| Formula | Symmetry | Case | Method | Remark | Result |
|---|---|---|---|---|---|
| aqueous-phase substitution reaction [VO$_2$(H$_2$O)$_4$]⁺ + HF → [VOF(OH)(H$_2$O)$_3$]⁺ + H$_2$O | - | - | ωB97M-V/C-PCM//B3LYP-D4 with no outer waters | not checked against measurements, and ωB97M-V/SMD's mean absolute error on binding constants is 8.1 log units | decadic logarithm of K$_{eq}$ at 25 °C 4.5 |
| anatase TiO2 with 2 La for Ti and 2 interstitial Li in 8 formula units | - | lowest arrangement found, stress-free, space group P-1, the ideal anatase cell's axes a ≤ b, single domain at 0 K and fixed strain | r2SCAN+rVV10 with PBEsol's Born charges and ε∞ | this method missed its lab check; the anatase cell is partly reconstructed | lowest principal value of the static dielectric constant κ 27.7; principal static dielectric constant ε$_2$ (ε$_1$ ≤ ε$_2$ ≤ ε$_3$) 38.4; static dielectric constant ε$_s$ (largest principal component) 59.0 |
| clean Al(111) surface | - | C atom (in CO; bonded to O, and to Al of the surface) of the adsorbed product of the step Ru(dmbd)(CO)3 → Ru(dmbd)(CO)2* + CO* (dmbd = 2,3-dimethylbutadiene), adsorption density 0.91 nm⁻² | PBEsol ΔSCF on r2SCAN+rVV10 geometries | not checked against measurements; the product may have lower forms | shift in carbon 1s binding energy, after adding the work function of the surface without adsorbates, from that of carbon bonded to oxygen and ruthenium in Ru(dmbd)(CO)$_3$ vapor -3.15 eV |
| layered hexagonal (held flat) GaN with Gd on 16.7% of the cation sites | - | stress-free, one quasi-random Ga40Gd8N48 cell | r2SCAN+rVV10 | - | effective coordination number of gallium 3.5; mean Ga bond length 1.959 Å; effective coordination number of gadolinium 4.6; mean Gd bond length 2.268 Å; effective coordination number of nitrogen 3.3; mean N bond length 1.980 Å |
| Si-terminated ZrSi$_2$(021) with one Si atom in the surface plane replaced by B | - | axes c < a < b | r2SCAN+rVV10 on rescaled rev-vdW-DF2 geometries | the same calculation in rev-vdW-DF2 missed its lab check on pure metals | E$_{form}$(B_Si) with respect to BH$_3$(g) − 3/2 H$_2$(g) and solid Si 0.20 eV; segregation energy E$_{seg}$ with respect to the same type of site at a depth of 5.6 Å (negative if this site is favoured) 0.68 eV |
| clean NiSi(010) surface (indexed in Pnma with b as the shortest axis) | - | O atom (in CO; bonded to C) of reacted Mo(CO)6 (split into C5MoO5 (on Ni and Si) and CO (on Ni)), adsorption density 0.89 nm⁻² | RPBE ΔSCF on r2SCAN+rVV10 geometries | not checked against measurements; the thin slab distorts; the surface is metastable, as it has a lower form; other products may be lower | core-level shift (CLS) of O 1s, after addition of the surface's pre-adsorption work function, with respect to O bound to C in the free hexacarbonylmolybdenum(0) molecule -2.31 eV |
| fluorinated β-Ga$_2$O$_3$ (010) surface with an F coverage of 11.6 nm⁻² | - | reaction Ga* + PEt3(g) → Ga(PEt3)* at a top Ga atom (originally bonded to 3 F and 2 O), lateral cell area of 1.37 nm² | HSE06-D3(BJ)//r2SCAN+rVV10 | not checked against measurements; the surface is metastable, as it has a lower form | ligand uptake energy (negative = exothermic) -2.68 eV |
| melt-quenched amorphous InGaZnO$_4$ (quench rate 3 K/ps) | - | O atom (neighbours Ga at 1.81 Å (which has 4 O), Zn at 1.89 Å (3 O), Zn at 1.97 Å (4 O); 2.97 Å from the defect) at an O vacancy holding one H (charge +1; as H on metal; the missing O was bonded to 2 Ga and 2 Zn; nearest metals Zn at 1.6 Å, Zn at 2.2 Å, Ga at 2.3 Å, Ga at 2.6 Å and Ga at 3.5 Å) | LAK ΔSCF on r2SCAN geometries | not checked against measurements; a learned potential made the glass; without the cell's charged background, about 0.2 eV higher per unit of positive charge | O 1s core-level shift (CLS) from the mean O binding energy in the pristine film -0.57 eV |
| clean rutile TiO$_2$(110) surface | - | reaction Ti* + HCOOH(g) → Ti(HCOO)* + H* (on O) at a top Ti atom (originally bonded to 5 O), lateral cell area of 1.15 nm² | RPBE//r2SCAN+rVV10 | not checked against measurements; sensitive to the slab's thickness | ligand uptake energy (negative = exothermic) -0.80 eV |
| gas-phase dissociative electron attachment e⁻ + n-C3F7I → C2F5⁻ + CF2I | - | parent molecule: heptafluoro-1-iodopropane | PBE0-D3(BJ)//ωB97X-D3(BJ) | not checked against measurements | thermochemical reaction threshold ΔE(0 K) 1.79 eV |
| LuRh$_3$B$_2$ | P6/mmm, No. 191 | (10$\bar{1}$0) single crystal, transport along [0001], fully diffuse surface scattering (p = 0) | r2SCAN + a Boltzmann size-effect model | not checked against measurements; its bulk resistivity comes from a calculation that missed its lab check | resistivity of a 5 nm wide square wire at 295 K 21.7 μΩ·cm; resistivity of a 10 nm wide square wire at 295 K 18.8 μΩ·cm; resistivity of a 20 nm wide square wire at 295 K 17.3 μΩ·cm |
| H-terminated Si(100)-(2×1), one H per dimer atom | - | etch step (*Si)2(*SiH)SiH + H2O2(g) → (*Si)(*SiH)SiH(OH) + *Si(OH) (H2O2 breaking the Si-Si back bond), lateral cell area of 1.18 nm² | RPBE//r2SCAN+rVV10 | not checked against measurements | adsorption energy of the unreacted molecule (negative = exothermic) 0.14 eV; reaction energy from the separated reactants to the product -3.15 eV |
| the gas-phase dissociation SiMe3 → SiMe2 + CH3 | - | - | CCSD(T)//ωB97X-D3(BJ) | not checked against measurements | bond dissociation energy at 0 K 2.65 eV |
| monoclinic (P21/c) ZrO$_2$ with Gd on 6.25% of cation sites and F on 3.12% of anion sites | - | stress-free, Zr$_{30}$Gd$_2$O$_{62}$F$_2$ SQS supercell, one configuration | DFT-LDA | not checked against measurements | relative energy with respect to the ferroelectric Pca2_1 phase -29.0 meV per formula unit |
| c-[C(CC)CHCHC(CH$_2$)CHCH]* + O* → c-[C(CC)CHCHC(CH)CHCH]* + OH* on Ru(0001) | - | - | r2SCAN+rVV10//rev-vdW-DF2 | the same calculation in rev-vdW-DF2 missed its lab check | reaction barrier referenced to the separately adsorbed reactants 1.76 eV |
| TiSi$_2$ | Fddd, No. 70 | free-standing (001) nanofilm (thickness 1.7 nm), 8-atomic-layer slab with an ordered overlayer of 5.1 H atoms per nm² adsorbed on its upper surface, axes chosen so that a < b < c | r2SCAN meta-GGA | this method missed its lab check on elements' work functions | average work function of the top and bottom surfaces 3.74 eV |
| CH$_3$CC* → CH$_2$CC* + H* on W(110) | - | - | harmonic transition-state theory on rev-vdW-DF2 | this method missed its lab check on barriers | 200 °C forward rate constant, log10(k/s⁻¹) 6.6; 300 °C forward rate constant, log10(k/s⁻¹) 7.7; 400 °C forward rate constant, log10(k/s⁻¹) 8.5; log10 of the reverse rate constant in s⁻¹ at 300 °C, per site at unit coverages 7.9 |
| the reaction SiH* → H* + Si* on Si-terminated TiSi(210) (axes b < c < a) | - | - | harmonic transition-state theory on rev-vdW-DF2 | this method missed its lab check on barriers | 200 °C forward rate constant, log10(k/s⁻¹) 10.8; 300 °C forward rate constant, log10(k/s⁻¹) 11.2; 400 °C forward rate constant, log10(k/s⁻¹) 11.5; log10 of the reverse rate constant in s⁻¹ at 300 °C, per site at unit coverages 10.3 |
| H solute at the Σ3 (111)[1$\bar{1}$0] STGB in fcc Ir | - | areal solute density 1/0.77 nm⁻² | GGA-PBEsol | only its sign in r2SCAN was checked against measurements | change in Griffith work of interfacial separation per solute atom (Rice-Wang, negative if embrittling), solute at the energetically preferred site on either fracture surface -1.44 eV |
| CH$_2$NH* → CHNH* + H* on Mo(111) | - | - | harmonic transition-state theory on RPBE//rev-vdW-DF2 | - | 200 °C forward rate constant, log10(k/s⁻¹) 8.1; 300 °C forward rate constant, log10(k/s⁻¹) 8.9; 400 °C forward rate constant, log10(k/s⁻¹) 9.6; log10 of the reverse rate constant in s⁻¹ at 300 °C, per site at unit coverages 8.6; log10 of the reaction probability per incident gas molecule at 300 °C 0.0 |
| SiGe (F-43m) with Sb on 0.926% of the Ge sites (2.2×10²⁰ cm⁻³) | - | ordered alloy, periodic array of neutral dopants, at the undoped r2SCAN lattice, no spin-orbit coupling | LAK on r2SCAN geometries | not checked against measurements | ΔE$_{VBM}$ (doped minus undoped, host cores aligned) -0.014 eV; unfolded spectral weight of the valence band maximum 100 %; projection of the VBM state onto Sb 0.6 %; host-core-aligned shift of the conduction band minimum (CBM) with doping -0.024 eV; CBM spectral weight 99 %; CBM weight on Sb 1.8 % |
| gas-phase reaction Ru(cymene) + Si(OH)4 → RuH(OSi(OH)3)(cymene) | - | second reactant: a molecular model of a silanol, in a model with no Si-H; surface modeled: silica; cymene: p-cymene | ωB97X-D3(BJ) (ωB97X-V for some structures) | another of the model's groups binds in the highest saddle, which may lie too low | entropy of the singlet transition state relative to the separated reactants at 298 K and 1 bar -213.0 J/(mol K); zero-point energy correction to the activation enthalpy from separated reactants (singlet pathway) -1.7 kJ/mol |
| initially clean TiN(100) surface with Cl added to a coverage of 5.6 × 10¹⁴ cm⁻² | - | recoil ejection of Cl from the surface, 0.71 nm² slab at 0 K, outermost Cl with 1 bond to substrate Ti, launched at 4.23 eV along the outward normal, single run | r2SCAN molecular dynamics | - | restoring force on Cl at 12.9 fs 2.40 eV/Å; restoring force on Cl at 24.48 fs 2.03 eV/Å; restoring force on Cl at 40.99 fs 1.39 eV/Å; restoring force on Cl at 60.64 fs 0.74 eV/Å; restoring force on Cl at 88.71 fs 0.21 eV/Å |
| Na + Os system (two neutral atoms in free space) | - | lowest electronic state found, relative to the separated-atom limit | scalar-relativistic ωB97M-V | not checked against measurements; lacks spin-orbit coupling, which matters here | interaction energy ΔE$_{int}$ at 0.9 Å 151.2 eV; interaction energy ΔE$_{int}$ at 1 Å 97.32 eV; interaction energy ΔE$_{int}$ at 1.1 Å 62.47 eV; interaction energy ΔE$_{int}$ at 1.2 Å 40.39 eV; interaction energy ΔE$_{int}$ at 1.3 Å 26.09 eV; interaction energy ΔE$_{int}$ at 1.4 Å 16.98 eV |
| lone antimony atom on a free-standing one-layer 1T-PtS$_2$ membrane with one missing S atom in the top face | - | - | HSE06+rVV10 on r2SCAN+rVV10 geometries | not checked against measurements; may not be converged | activation energy for passing through the sheet from above, starting from the landing site 3.24 eV; permeation barrier through the sheet from the lower side, relative to the adsorption site where the atom lands 1.42 eV |
| α-quartz SiO2 | P3221 | C on Si's site next to a vacancy of Si, charge 0, atom: C with 4 O at 1.36 to 1.48 Å, part of the defect | HSE06 ΔSCF on r2SCAN geometries | such values missed their lab check | C 1s core-level binding energy shift relative to substitutional C on the Si site in charge state 0 -0.42 eV |
| Mg-substituted wurtzite ZnO (66.7% cation-site substitution) | - | biaxially strained (+1%) (0001) film, single Mg$_{32}$Zn$_{16}$O$_{48}$ SQS, coherent polarization reversal through the layered hexagonal phase | r2SCAN meta-GGA | - | c-axis spontaneous polarization, half the polarization change on switching 73.5 μC/cm² |
| H-passivated 4H-SiC(000$\bar{1}$) surface with bilayer steps | - | reaction SiH2(g) + H* → SiH3* (insertion in a surface bond) at a surface Si atom at a step's edge, 2.62 nm² slab cell | ωB97M-V//r2SCAN+rVV10 with a CCSD(T) cluster correction | not checked against measurements; a structure isn't fully relaxed | E$_{TS}$ − E(separated reactants) -0.63 eV |
| IrAl | Pm$\bar{3}$m, No. 221 | S at a vacancy trap on the Al sublattice | PBEsol on rescaled r2SCAN geometries | not checked against measurements; the real crystal is probably full of vacancies, unlike this ideal one; the small cell strains the interstitial, raising its energy | common logarithm of the vacancy content per matrix atom that puts half of the S in S–vacancy complexes at 100 °C -49.5; common logarithm of the vacancy content per matrix atom that puts half of the S in S–vacancy complexes at 400 °C -28.0; common logarithm of the vacancy content per matrix atom that puts half of the S in S–vacancy complexes at 800 °C -18.0 |
| amorphous SiO$_2$ with one OH group per six Si atoms (Si$_{36}$O$_{75}$H$_6$ model) | - | reaction Si-O + NH3 → Si-NH2 + H-O of one molecule with one Si-O bond, single site chosen for a low-energy product: bond length 1.62 Å, Si under attack with 4 O neighbors, departing O with 2 Si neighbors and a bond angle of 152° | PBE0-D3(BJ) on r2SCAN+rVV10 geometries | the same calculation in r2SCAN+rVV10 missed its lab check on reaction energies; the glass is a bond-switching model | E(product) − E(empty glass) − E(free molecule) -0.43 eV |
| a-In-Ga-Zn-O (In:Ga:Zn = 2:2:1) containing an H_i defect | - | - | DD-PBE0 | a learned potential made the glass; not checked against measurements; only 11 of 32 sites gave a value; in r2SCAN it would probably ionise first at some sites; a larger cell would probably lower r2SCAN's barrier at most sites | SD over sites of the lowest one-hop barrier from H on a metal to a hydroxyl, charge state -1 0.24 eV |
| amorphous Al$_2$O$_3$ with 7.2 OH/nm² | - | CF3COOH adsorbed, lateral cell area: 1.11 nm² | transition-state theory on rev-vdW-DF2//r2SCAN+rVV10 | not checked against measurements; one patch of a glass that a learned potential made; the slab has a lower form | Arrhenius activation energy for molecular desorption (250 °C) 1.21 eV; log10[k$_{des}$,mol (s⁻¹)] at 150 °C 3.8; log10[k$_{des}$,mol (s⁻¹)] at 250 °C 6.6; log10[k$_{des}$,mol (s⁻¹)] at 350 °C 8.5; log10[k$_{des}$,mol (s⁻¹)] at 450 °C 9.8 |